| compound | symmetry | system | measured | method | remark | result |
|---|---|---|---|---|---|---|
| HfSiSe | P4/nmm | - | a = 3.63, c = 8.32 Å (tetragonal) | DFT (PBE) | doubtful | lattice constant c 9.229 Å |
| Mg2PBr | R3m | (11-20) surface, 8.5 Å film | - | DFT (PBE) | - | mean distance to the nearest neighbour 2.479 Å; distance between the film's outermost nuclei 7.151 Å; shortest distance between two atoms 2.370 Å |
| L12 ZrIr3 | Pm-3m | (111) surface, 4.6 Å film | - | DFT (PBEsol) | - | calculated band gap 0.0 eV |
| YTaO₄ | I4̄m2 | - | - | MS2 | doubtful | electron effective mass 0.50 electron masses |